First-principles data

MACE-MPA-0 (machine-learned potential) run on IrCoGeO6 (space group P-31m) finished: compression modulus = 114 GPa
GGA-PBEsol run on Ba3Cu6Si2Ge (space group C2/m) finished: compression modulus = 63 GPa
GGA-PBEsol run on Mg2Cd3S4Te (space group I-4m2) finished: compression modulus = 54 GPa
LDA run on clausthalite (PbSe) finished: compression modulus = 60 GPa [observed: bulk modulus = 48.5 GPa]